## Mg5Pd3Zn3Zr (space group Imm2)
HSE06 hybrid DFT results
ΔE_f: -0.5 eV/atom

## ordered In0.25Al0.75P0.5As0.5 (space group Pmm2), lattice fixed to that of GaAl3P2As2
RS-DDH results
computed minimum direct band gap: 2.001 eV

## FrLiHgS2 (space group I-4m2)
MS-B86bl results
average volume per atom: 28 Å³/atom

## Al6N5P (space group P31m), (0001) biaxial strain, ε = +1.2%
DD-PBE0 results
computed minimum direct band gap: 4.522 eV